First-principles data

Crystal & Space group & Case & Method & Remark & Result \\
\hline
Cs3AuBr2 & I4/mmm & - & MACE-MPA-0 (machine-learned potential) & - & formation energy -1.4 eV per atom \\
AgCNTe & Cm & - & PET-MAD-S 1.6 (machine-learned potential) & - & volume 29 Å³ per atom \\
Al4PAsSb2 & P-4m2 & - & LDA & - & formation energy -0.3 eV per atom \\
YAgHfS4 & Imma & - & r²SCAN & - & lowest optical phonon at the zone centre (negative if imaginary) 47.71 cm⁻¹; mean lattice thermal conductivity at 300 K 2.018 W/(m K); mean lattice thermal conductivity at 300 K with a single isotope of each element 2.021 W/(m K) \\
CdBe3S3Se & Pmm2 & -1.5% uniaxial strain along [100] & HSE & - & calculated band gap 3.5 eV \\
La2AgAl7 & P4mm & - & PET-OMAD-S (machine-learned potential) & without LO-TO splitting & highest zone-center phonon 393 cm⁻¹ \\
GeSiS2Se2 & C2 & - & LDA & - & elastic Debye temperature 236.5 K \\
Mn3Si & Fm-3m & -1.2% uniaxial strain along [001] & PET-OMat-S (machine-learned potential) & without LO-TO splitting & highest zone-center phonon 358 cm⁻¹ \\
ZnGa7 & Fm-3m & - & HSE12 & - & lowest optical phonon at the zone centre (negative if imaginary) 31.07 cm⁻¹ \\
ordered CaHf0.5Zr0.5N2 & P2/m & - & MS-PBEl & doubtful & electron effective mass 0.30 electron masses \\
Rb2TiCl4Br2 & I4/mmm & +2.4% biaxial strain in the (001) plane & r2SCAN+rVV10 & - & energy relative to the unstrained cell 2.167 meV/atom; mean in-plane stress, positive in tension 0.482 GPa \\
Pt3Ni2Au & P4/mmm & at 7.5 GPa & GGA-PBEsol & - & volume 13 Å³ per atom \\